First-principles data

Q: What does transition-state theory on optB88-vdW//r2SCAN+rVV10 (no better than guessing on published processes) give for the initial uptake of SiHCl3 with no inhibitor on 2×1 reconstruction of Si(100) saturated with one Cl per dimer atom, compared against amorphous SiO₂ carrying 4.1 OH per nm² (precursor at 10 Pa) (remark: r2SCAN+rVV10 missed its lab check on sticking probabilities; first steps on ideal surfaces, not a film's selectivity; one patch of a glass that a learned potential made; the limits are for a further step that takes 1 s or no time; the slab has a lower form; this approach missed its lab check on selectivity; uptake on Cl-terminated Si may be too high)?
A: The lower limit of the log10 uptake rate ratio (Cl-terminated Si/SiO₂) at 400 °C is -23.1, the lower limit of the log10 uptake rate ratio (Cl-terminated Si/SiO₂) at 500 °C is -21.6, the lower limit of the log10 uptake rate ratio (Cl-terminated Si/SiO₂) at 600 °C is -20.5, the upper-bound log10 relative uptake rate on Cl-passivated Si with respect to SiO₂ at 400 °C is -9.6, the upper-bound log10 relative uptake rate on Cl-passivated Si with respect to SiO₂ at 500 °C is -8.2 and the upper-bound log10 relative uptake rate on Cl-passivated Si with respect to SiO₂ at 600 °C is -7.1.